Crystal; Space group; Case; Functional; Remark; Formation energy [eV/atom]
Ta8MnFeP2; P4/m; 2 + 2 superlattice; r2SCAN meta-GGA; doubtful: it includes the strain energy of another functional's geometry; -0.3
cubic InNi4Sb; No. 216; -; DFT (PBEsol); -; 0.0